{"compound": "amorphous Y0.6Ga0.4O0.91N0.39 on 4H-SiC", "method": "r2SCAN with hybrid band edges", "remark": "a learned potential made the glass; this method failed a lab check: barrier for electrons", "electron injection barrier [eV]": -0.179}
{"compound": "CuAu(101)/Sc2O3(110) interface", "method": "r2SCAN+rVV10 with HSE06 band edges", "n-type SBH [eV]": 2.71}
{"compound": "Ti2Cu3 on a GaAs(100) substrate", "method": "r2SCAN with HSE06 band edges", "remark": "this method failed its lab check", "n-type SBH [eV]": 0.51, "p-type SBH [eV]": 0.72}
{"compound": "AuCu on H-terminated diamond(110)", "method": "r2SCAN with HSE06 band edges", "remark": "this method failed its lab check", "n-type SBH [eV]": 4.89, "p-type SBH [eV]": 0.41}